1. La2PdPtGe6 [#99]: r2SCAN meta-GGA magnetic moment 0.00 μB/atom
2. BiClF8 [#13]: r²SCAN+D4 magnetic moment 0.00 μB/atom
3. Fe3Te3O14 [P1]: r²SCAN+U (remark: the magnetic order is undecided) magnetic moment 0.20 μB/atom
4. CaUH5 [P4/mmm]: r2SCAN meta-GGA (remark: the magnetic order is undecided) magnetic moment 0.42 μB/atom
5. Ra3BiO3Br3 [#62]: r²SCAN+rVV10 magnetic moment 0.00 μB/atom
6. BaUO3Br [I4mm]: r²SCAN+rVV10 (remark: the magnetic order is undecided) magnetic moment 0.17 μB/atom
7. Li2CoO2(O2) [#164]: r²SCAN+U magnetic moment 0.14 μB/atom
8. KNiAlF6 [#149]: r²SCAN+rVV10 (remark: the magnetic order is undecided) magnetic moment 0.22 μB/atom
9. KFe2S4 [#87]: r²SCAN+rVV10 magnetic moment 0.00 μB/atom
10. CrVI6 [#162]: r²SCAN+rVV10 (remark: the magnetic order is undecided) magnetic moment 0.62 μB/atom
11. CsClO3 [R3m]: HSE06 hybrid DFT magnetic moment 0.00 μB/atom
12. EuIrSn2 [#63]: r2SCAN meta-GGA magnetic moment 0.00 μB/atom
13. BaMgTeSe [P63mc]: r²SCAN+rVV10 magnetic moment 0.00 μB/atom
14. K7Mn2O6I3 [#174]: r2SCAN meta-GGA magnetic moment 0.00 μB/atom
15. CaCo2MnO6 [#176]: r2SCAN meta-GGA magnetic moment 0.30 μB/atom
16. Fe2Ga2S5 [R-3m]: r²SCAN+rVV10 magnetic moment 0.00 μB/atom